A substitutional Pd dopant in bcc Fe in No. 229 was studied in DFT-PBEsol, where its site-projected magnetic moment at the solute, μ_solute equals 0.5 μB and its defect-induced magnetic moment change ΔM equals -0.2 μB.
Fe on Nb's site in Nb in Im-3m was studied in DFT-PBEsol, where its site-projected magnetic moment at the solute, μ_solute equals 0.0 μB and its defect-induced magnetic moment change ΔM equals 0.0 μB.